Ti6C2N in P4_2/mnm | PET-OMAD-S (machine-learned potential) (remark: without LO-TO splitting) | top zone-centre optical mode 700 cm^-1
GeSi3C3Sn in P3m1 | r²SCAN | enthalpy of formation 0.35 eV per atom
Sr-Ca compound Sr2Ca in I4/mmm, (110) face, 5.8 Å slab | HSE12 | near-Fermi-level density of states (DOS, window half-width ≈ 0.2 eV) 0.910 states/eV per atom
strontium copper silicide Sr2CuSi in R3m, (11-20) face, 10.4 Å slab | HSE | calculated VBM–CBM gap 0.00 eV
WReSeS3, sheet | optB88-vdW | enthalpy of formation -0.56 eV per atom
(101) tetragonal silver tantalate surface, 9.6 Å slab | r²SCAN | γ_surf 0.96 J/m^2
PdNi2Sn4 in R-3m, (0001) surface, 8.9 Å film | r²SCAN | vacuum work function 4.03 eV
potassium rhodium selenide KRhSe2 in R-3m, (11-20) face, 9.6 Å slab | revTPSS | VBM depth below vacuum 3.62 eV
La-Y-Ni compound La2YNi in P4mm | r2SCAN+rVV10 | near-Fermi-level density of states (DOS, window half-width ≈ 0.2 eV) 1.214 states/eV per atom | average band velocity magnitude at EF 3.326 10⁵ m/s
tantalum nickel germanide Ta2NiGe in P2_1/m, (010) face, 5.4 Å slab | GGA-PBEsol | γ_surf 2.63 J/m^2
VAu3 in I4/mmm, neutral Au-on-V antisite, 32-atom cell, Au-rich | r2SCAN-L (remark: doubtful: it includes the strain energy of another functional's geometry) | formation enthalpy 0.18 eV
barium palladium germanide Ba3Pd2Ge4 in C2/m, (110) face, 11.9 Å slab | MACE-MPA-0 (machine-learned potential) | γ_surf 0.62 J/m^2
wadsleyite-type zinc silicate | RS-DDH+SOC | calculated largest spacing between adjacent energy levels near the Fermi level 5.183 eV | calculated occupied-unoccupied gap 5.183 eV [experimental value: Zn2SiO4 (willemite, R-3): band gap = 5.4 eV]
molybdenum nickel silicide Mo9NiSi6 in C2, neutral silicon vacancy (next to 9 Mo and 1 Ni), 32-atom simulation cell, with respect to the elemental phases | r2SCAN+SOC (remark: doubtful: it includes the strain energy of another functional's geometry) | formation enthalpy 3.11 eV
Pd-Ga-Al compound Pd6Ga8Al in R-3, neutral gallium vacancy (6-fold site), 30-atom simulation cell, with respect to the elemental phases | r²SCAN | formation enthalpy 1.18 eV
ruthenium platinum oxide RuPtO4 in P2_1/c, (010) face, 9.0 Å slab | r²SCAN | γ_surf 1.80 J/m^2
gallium aluminum nitride GaAl2N3 in I-4m2, (100) face, 7.8 Å slab | r2SCAN+D3(BJ) | γ_surf 2.62 J/m^2
Rh-In compound Rh2In9 in P2_1/c | GGA-PBEsol | near-Fermi-level density of states (DOS, window half-width ≈ 0.4 eV) 0.319 states/eV per atom
Y-Ru-Au compound Y3Ru2Au in P4/mmm | r²SCAN | a-axis length 3.427 Å | length of lattice vector c 10.58 Å
Sc5Sb4Se in Immm, neutral Se-on-Sb antisite (site 1 of 2), 30-atom cell | r²SCAN | near-Fermi-level density of states (DOS, window half-width ≈ 0.4 eV) 0.350 states/eV per atom
Ti3C2N in Immm, (010) surface, 8.5 Å film | r²SCAN | γ_surf 1.62 J/m^2
Ba5Cr5O14 in P-3m1, F substituting for O (2-fold site), 1 in 14 | PBEsol+DMFT (remark: not the ground state) | long-time d-shell moment in the paramagnet (maximum over sites) 2.881 μ_B | largest instantaneous d-shell magnetic moment 3.033 μ_B
Sc-Zr-Zn compound ScZr2Zn6, (10-10) film, approximately 13 Å in thickness, {11-20}-oriented in the parent hexagonal frame, lithium in place of the outermost zinc | HSE | near-Fermi-level density of states (DOS, window half-width ≈ 0.2 eV) 0.749 states/eV per atom
uranium tungsten carbide UWC2 in Pnma, (001) face, 16.5 Å slab | SCAN+rVV10 | near-Fermi-level density of states (DOS, window half-width ≈ 0.2 eV) 0.975 states/eV per atom